Simulation summary

Formula; Space group; System; Theory; Remark; Result
BeCd3Zn2S6; P3m1, #156; Ag atom occupying a Cd lattice site (site 1 of 3), on 1 of 9 sublattice sites; DFT-r2SCAN; -; ΔE_sub 1.98 eV
Mo3GeSi5; Fmm2, #42; -; DFT-PBEsol; -; DOS near EF (about ±0.4 eV) 0.136 states/eV per atom
CoCuAl; F-43m, #216; -; optB86b-vdW; -; "DOS near EF (about ±0.2 eV) 0.831 states/eV per atom; mean magnitude of the group velocity on the Fermi surface 3.071 10⁵ m/s"
1T-TiSe2; -; free-standing 2D crystal, thickness 1 layer; DFT (LDA); -; cleavage energy 0.32 J m⁻²
Si3CGe2; P3m1; (11-20) surface, 7.3 Å film; DFT-PBE; -; electron work function 4.65 eV
PbSnS2; C2/m, #12; (100) slab, 20.6 Å thick layer; r2SCAN+rVV10; -; electron affinity 3.70 eV
LiI; Fm-3m, #225; (110) slab, 8.5 Å thick layer; r2SCAN+D3(BJ); doubtful: it includes the strain energy of another functional's geometry; surface energy per unit area 0.30 J m⁻²
In4AlP3As2; R3m, #160; -; PBE+D4; -; "computed largest gap near EF 0.400 eV; computed highest occupied to lowest unoccupied eigenvalue gap 0.400 eV"